Q: What does transition-state theory on HSE06-D3(BJ)//r2SCAN+rVV10 give for the reaction Ge2H6(g) → GeH3* + GeH3* (dissociative adsorption; the two halves go to facing atoms of two dimer rows) at whichever two nearby dimer atoms give the lowest path (bare Ge and bare Ge) on clean Si(001) (2×1) with two atomic layers of Ge on top (2.36 nm² slab cell) (remark: r2SCAN+rVV10 missed its lab check on barriers)?
A: The log₁₀ of the rate of crossing the barrier from the gas, per free site, in s⁻¹, at p = 1 Torr and T = 400 °C is 2.0, the log₁₀ of the rate of crossing the barrier from the gas, per free site, in s⁻¹, at p = 1 Torr and T = 600 °C is 2.0, the log₁₀ of the rate of crossing the barrier from the gas, per free site, in s⁻¹, at p = 1 Torr and T = 800 °C is 1.9, the log₁₀ of the rate of crossing the barrier from the gas, per free site, in s⁻¹, at p = 1 Torr and T = 1000 °C is 2.0, the log10 of the surface reaction rate constant in s⁻¹, starting from the adsorbed state, at 400 °C is 7.3 and the log10 of the surface reaction rate constant in s⁻¹, starting from the adsorbed state, at 600 °C is 8.4.

Q: What does transition-state theory on RPBE//r2SCAN+rVV10 give for the etch step CHF3(g) → CF2 (near the surface, with no covalent bond to it) + F (on 1 Al) + H (on 1 O) (CHF3 breaking its C-F bond) on clean α-Al2O3(0001) (lateral cell area of 1.37 nm²) (remark: not checked against measurements)?
A: The log10 of the rate per vacant site in s⁻¹ for barrier crossing from the gas phase, 1 Torr and 250 °C is -1.2, the log10 of the rate per vacant site in s⁻¹ for barrier crossing from the gas phase, 1 Torr and 600 °C is 0.2, the log10 of the surface reaction rate constant in s⁻¹ at 25 °C, from the adsorbed state is 5.9 and the log10 of the surface reaction rate constant in s⁻¹ at 250 °C, from the adsorbed state is 8.7.

Task: estimate the transition-state theory on RPBE//r2SCAN+rVV10 result for the reaction GeCl4(g) → GeCl3* + Cl* (dissociative adsorption) at the two atoms of one dimer (bare Si and bare Si) on otherwise H-covered Si(001)-2×1 (2.36 nm² cell) (remark: r2SCAN+rVV10 missed its lab check on barriers).
Answer: log₁₀ of the rate of crossing the barrier from the gas, per free site, in s⁻¹, at p = 1 Torr and T = 400 °C -2.9, log₁₀ of the rate of crossing the barrier from the gas, per free site, in s⁻¹, at p = 1 Torr and T = 600 °C -1.8, log₁₀ of the rate of crossing the barrier from the gas, per free site, in s⁻¹, at p = 1 Torr and T = 800 °C -1.1 and log₁₀ of the rate of crossing the barrier from the gas, per free site, in s⁻¹, at p = 1 Torr and T = 1000 °C -0.6

Task: estimate the transition-state theory on HSE06-D3(BJ)//r2SCAN+rVV10 result for the reaction SiH3CH3(g) → SiH2CH3* + H* (dissociative adsorption) at the two atoms of one dimer (bare Ge and bare Ge) on adsorbate-free Ge(001)-(2×1) strained biaxially by −3.0% in the surface plane (2.41 nm² slab cell) (remark: r2SCAN+rVV10 missed its lab check on barriers).
Answer: log₁₀ of the rate of crossing the barrier from the gas, per free site, in s⁻¹, at p = 1 Torr and T = 300 °C 0.6, log₁₀ of the rate of crossing the barrier from the gas, per free site, in s⁻¹, at p = 1 Torr and T = 400 °C 0.9, log₁₀ of the rate of crossing the barrier from the gas, per free site, in s⁻¹, at p = 1 Torr and T = 500 °C 1.1, log10 of the surface reaction rate constant in s⁻¹, starting from the adsorbed state, at 300 °C 6.2, log10 of the surface reaction rate constant in s⁻¹, starting from the adsorbed state, at 400 °C 7.1 and log10 of the surface reaction rate constant in s⁻¹, starting from the adsorbed state, at 500 °C 7.8

Q: What does transition-state theory on HSE06-D3(BJ)//r2SCAN+rVV10 give for the etch step (*O)3SiF + H2S(g) → (*O)2SiF(SH) + *OH (H2S breaking the Si-O back bond) on amorphous SiO2 with 4.1 OH per nm² (at the Si that starts bonded to F at 1.58, O at 1.60, O at 1.61 and O at 1.63 Å, whose 1.63 Å bond breaks, 1.45 nm² cell) (remark: r2SCAN+rVV10 missed its lab check on barriers; one patch of a glass that a learned potential made; one site of one small amorphous model; the reference surface relaxed to a lower form; the surface is metastable, as it has a lower form)?
A: The base-10 logarithm of the reaction rate in s⁻¹ per unoccupied site, starting from the gaseous reactant at 1 Torr and 25 °C is -23.6, the base-10 logarithm of the reaction rate in s⁻¹ per unoccupied site, starting from the gaseous reactant at 1 Torr and 250 °C is -12.7, the base-10 logarithm of the reaction rate in s⁻¹ per unoccupied site, starting from the gaseous reactant at 1 Torr and 600 °C is -6.7, the log10 k (k in s⁻¹, reaction from the adsorbed state, 25 °C) is -20.6, the log10 k (k in s⁻¹, reaction from the adsorbed state, 250 °C) is -6.8 and the log10 k (k in s⁻¹, reaction from the adsorbed state, 600 °C) is 0.6.

Q: What does transition-state theory on RPBE//r2SCAN+rVV10 give for the reaction N-SiH3* + NH2 → N-SiH2* + NH3 (hydrogen abstraction by a radical; following N-H* + SiH3(NiPr2) → N-SiH3* + HNiPr2; the grafted Si is bonded to one NH of the surface) on β-Si3N4(0001) surface with 6.0 NH2/nm² and 6.0 NH/nm² (periodic cell with a 1.50 nm² cross section) (remark: not checked against measurements)?
A: The base-10 logarithm of the forward reaction rate (s⁻¹ per vacant site) for the gaseous reactant at 1 Torr and 100 °C is 2.4, the base-10 logarithm of the forward reaction rate (s⁻¹ per vacant site) for the gaseous reactant at 1 Torr and 200 °C is 2.6, the base-10 logarithm of the forward reaction rate (s⁻¹ per vacant site) for the gaseous reactant at 1 Torr and 300 °C is 2.7 and the base-10 logarithm of the forward reaction rate (s⁻¹ per vacant site) for the gaseous reactant at 1 Torr and 400 °C is 2.9.

Task: estimate the transition-state theory on rev-vdW-DF2//r2SCAN+rVV10 result for the reaction N2(g) → N2* (addition to dangling bonds; one N atom bonds to each site) at two neighbouring atoms of a step's edge (bare C and bare C) on otherwise hydrogen-terminated 4H-SiC(0001) surface with steps one bilayer high (2.62 nm² slab cell) (remark: r2SCAN+rVV10 missed its lab check on barriers; a spin crossing wasn't calculated; its electronic state is in doubt).
Answer: log₁₀ of the rate of crossing the barrier from the gas, per free site, in s⁻¹, at p = 1 Torr and T = 1100 °C 0.4, log₁₀ of the rate of crossing the barrier from the gas, per free site, in s⁻¹, at p = 1 Torr and T = 1350 °C 1.0 and log₁₀ of the rate of crossing the barrier from the gas, per free site, in s⁻¹, at p = 1 Torr and T = 1600 °C 1.4

Q: What does transition-state theory on RPBE//r2SCAN+rVV10 give for the reaction N-AlEt2* + H → N-AlEt* + C2H6 (ligand's removal by a hydrogen atom; following N-H* + AlEt3 → N-AlEt2* + C2H6; the grafted Al is bonded to one N and one NH2 of the surface) on AlN(10-10) with NH2 on every surface Al and H on every surface N, one per atom (0.93 nm² slab cell) (remark: not checked against measurements)?
A: The log₁₀ of the rate of crossing the barrier from the gas, per free site, in s⁻¹, at p = 1 Torr and T = 100 °C is -4.7, the log₁₀ of the rate of crossing the barrier from the gas, per free site, in s⁻¹, at p = 1 Torr and T = 200 °C is -2.7, the log₁₀ of the rate of crossing the barrier from the gas, per free site, in s⁻¹, at p = 1 Torr and T = 300 °C is -1.3 and the log₁₀ of the rate of crossing the barrier from the gas, per free site, in s⁻¹, at p = 1 Torr and T = 400 °C is -0.4.